Within LAK on r2SCAN geometries, an In atom (bonded to 6 O; 3.80 Å from the defect) at an O vacancy holding one H (charge -1; as H on metal; the missing O was bonded to 3 In; nearest metals In at 2.1 Å, In at 2.2 Å, In at 2.3 Å, Zn at 3.1 Å and Zn at 3.2 Å) in amorphous indium zinc oxide with an atomic In:Zn ratio of 1:1 (remark: such values missed their lab check, which had only other elements; a learned potential made the glass; it may ionize in a larger cell; metals trap two of the electrons, and in HSE06 such forms are almost never as stable as charge +1) is found to have an indium-115 quadrupolar coupling C_Q of -74 MHz.

Within HSE06 on r2SCAN geometries, an In atom (bonded to 5 O; 3.84 Å from the defect) at an O vacancy (charge 0; the missing O was bonded to 2 In and 2 Ga; nearest metals Ga at 1.6 Å, In at 2.1 Å, Ga at 2.2 Å, In at 2.4 Å and Ga at 3.4 Å) in amorphous indium gallium oxide with an atomic In:Ga ratio of 2:1 (remark: such values missed their lab check, which had only other elements; a learned potential made the glass; the structure isn't a minimum in HSE06) is found to have an indium-115 quadrupolar coupling C_Q of 146 MHz.